| Formula | Space group | System | Theory | net spin magnetization integrated over the cell [μ_B] | Largest local spin magnetic moment μ_spin [μ_B] |
|---|---|---|---|---|---|
| hafnium tin oxide (HfSn3O8) | #21 | v_Sn^× (site 2 of 2), 36-site supercell | GGA-PBEsol | 4 | 0.566 |